With MACE-MPA-0 (machine-learned potential), we obtain for a neutral Mg vacancy in MgAg2Al (space group Fm-3m) (32-atom cell, from the pure elements) a formation energy of 0.9 eV.
With DFT-PBEsol, we obtain for a neutral Cd-on-Hg antisite in Cd3HgSe4 (space group P-43m) (32-atom cell, from the pure elements) a formation energy of -0.7 eV.
Calculations on a neutral Si vacancy (site 2 of 5) in CSi7 (space group Amm2) (32-atom cell, C-rich) with DFT-PBEsol yield a formation energy of 1.3 eV.
Calculations on neutral lithium in an interstitial position in Se6 Sn2 Ti1 (space group R-3, no. 148) (36-atom cell, from the pure elements) with PET-OMat-S (machine-learned potential) (remark: doubtful: it includes the strain energy of another functional's geometry) yield a formation energy of -2.0 eV.
Calculations on a neutral zinc-on-sulfur antisite defect in Cd1 S2 Zn1 (space group P-4m2, no. 115) (32-atom cell, from the pure elements) with PBE+D3 (remark: doubtful: it includes the strain energy of another functional's geometry) yield a formation energy of 4.1 eV.
With AM05, we obtain for neutral lithium in an interstitial position in Ga1 In1 S3 (space group R32, no. 155) (30-atom cell, from the pure elements) (remark: doubtful: it includes the strain energy of another functional's geometry) a formation energy of -1.0 eV.
Calculations on a neutral B interstitial in HfZrTiN3 (space group P3m1) (24-atom cell, from the pure elements) with vdW-DF-C09 (remark: doubtful: it includes the strain energy of another functional's geometry) yield a formation energy of 5.6 eV.
Calculations on a neutral Ga vacancy in InGaSe2 (space group R3m) (28-atom cell, from the pure elements) with PBE+D4 (remark: doubtful: it includes the strain energy of another functional's geometry) yield a formation energy of 2.0 eV.
Calculations on a neutral V vacancy in VSe2 (space group P-3m1) (24-atom cell, V-rich) with PBE+D3(BJ) yield a formation energy of 3.5 eV.
Calculations on a neutral hafnium vacancy (6-fold site) in Hf2 S2 Se1 Te1 (space group P3m1, no. 156) (24-atom cell, from the pure elements) with rVV10 (remark: doubtful: the cell, or its vacuum, may be too small for this result) yield a formation energy of 6.1 eV.
Calculations on a neutral arsenic vacancy (site 2 of 5) in Al4 As5 Ga1 (space group Cm, no. 8) (30-atom cell, from the pure elements) with MACE-MPA-0 (machine-learned potential) yield a formation energy of 3.2 eV.
With SevenNet-l3i5 (machine-learned potential), we obtain for a neutral gallium-on-aluminum antisite defect (site 1 of 2) in Al1 Ga1 N2 (space group P3m1, no. 156) (32-atom cell, from the pure elements) a formation energy of 1.9 eV.
With rev-vdW-DF2, we obtain for a neutral sulfur vacancy (site 2 of 7) in Mo2 S7 Se1 W2 (space group P3m1, no. 156) (36-atom cell, from the pure elements) a formation energy of 3.2 eV.
Calculations on a neutral hafnium vacancy in C2 Hf1 Si1 (space group R3m, no. 160) (28-atom cell, from the pure elements) with DFT-PBEsol yield a formation energy of 7.3 eV.
With DFT-PBEsol, we obtain for a neutral iodine vacancy in Cd1 Hg1 I1 P1 (space group Pmm2, no. 25) (32-atom cell, from the pure elements) a formation energy of 2.8 eV.
Calculations on a neutral cobalt vacancy (site 3 of 3) in Co5 Fe6 Ni1 (space group Pmmm, no. 47) (24-atom cell, from the pure elements) with DFT-PBE yield a formation energy of 1.6 eV.
Calculations on a neutral barium vacancy in cubic BaMoO3 (35-atom cell, from the pure elements) with DFT (LDA) (remark: doubtful: it includes the strain energy of another functional's geometry) yield a formation energy of 5.0 eV.
Calculations on a neutral Ge-on-Si antisite in Ge5Si (space group P3m1) (24-atom cell, Ge-rich) with SevenNet-0 (machine-learned potential) yield a formation energy of 0.0 eV.
Calculations on a neutral Ta-on-Nb antisite in Ta3Nb (space group Fm-3m) (32-atom cell, Ta-rich) with r2SCAN+rVV10 yield a formation energy of 0.0 eV.
With SCAN, we obtain for the neutral zirconium self-interstitial in Hf1 O8 Zr3 (space group Pmm2, no. 25) (24-atom cell, from the pure elements) (remark: doubtful: it includes the strain energy of another functional's geometry) a formation energy of 3.2 eV.
Calculations on neutral lithium in an interstitial position in N2 O1 Si2 (space group Cmc21, no. 36) (30-atom cell, from the pure elements) with BLYP+D3(BJ) (remark: doubtful: it includes the strain energy of another functional's geometry) yield a formation energy of 1.4 eV.
With DFT-PBEsol, we obtain for the neutral barium self-interstitial in Ba3 P4 (space group Cc, no. 9) (28-atom cell, P-rich) (remark: doubtful: it includes the strain energy of another functional's geometry) a formation energy of 3.2 eV.
With DFT-PBEsol, we obtain for neutral hydrogen in an interstitial position in Ag1 Cu3 O2 (space group R-3m, no. 166) (24-atom cell, from the pure elements) a formation energy of 0.6 eV.
With DFT-PBEsol, we obtain for a neutral gallium-on-germanium antisite defect in Cd1 Ga2 Ge1 N4 (space group I-4, no. 82) (32-atom cell, from the pure elements) a formation energy of 1.0 eV.
Calculations on a neutral palladium-on-platinum antisite defect in Pd1 Pt1 Si1 (space group F-43m, no. 216) (24-atom cell, from the pure elements) with DFT-r2SCAN yield a formation energy of 0.2 eV.
Calculations on a neutral tungsten vacancy in Mo1 N3 W2 (space group R32, no. 155) (24-atom cell, from the pure elements) with DFT-PBEsol yield a formation energy of -1.7 eV.
With SevenNet-0 (machine-learned potential), we obtain for a neutral selenium vacancy (site 3 of 4) in Bi2 Mn1 Se4 (space group P-1, no. 2) (28-atom cell, from the pure elements) (remark: not the ground state) a formation energy of 1.5 eV.
With DFT-PBEsol, we obtain for a neutral oxygen vacancy (site 4 of 4) in Ba2 Cu2 La1 O7 Tl1 (space group Pmm2, no. 25) (26-atom cell, from the pure elements) a formation energy of 2.4 eV.
With DFT-PBEsol, we obtain for a neutral arsenic vacancy (site 1 of 2) in As2 Bi1 Mg6 Sb1 (space group C2, no. 5) (30-atom cell, from the pure elements) (remark: doubtful: it includes the strain energy of another functional's geometry) a formation energy of 2.6 eV.
With DFT-PBE, we obtain for a neutral molybdenum vacancy (site 1 of 2) in Mo3 N4 W1 (space group P-6m2, no. 187) (32-atom cell, from the pure elements) (remark: doubtful: it includes the strain energy of another functional's geometry) a formation energy of 0.6 eV.
Calculations on a neutral Te vacancy (site 3 of 3) in Nb2W2Se5Te3 (space group P3m1) (36-atom cell, from the pure elements) with PET-MAD-S 1.6 (machine-learned potential) (remark: doubtful: it includes the strain energy of another functional's geometry) yield a formation energy of 2.7 eV.
Calculations on the neutral oxygen self-interstitial in scheelite-type HfGeO4 (24-atom cell, from the pure elements) with DFT-PBE yield a formation energy of 2.4 eV.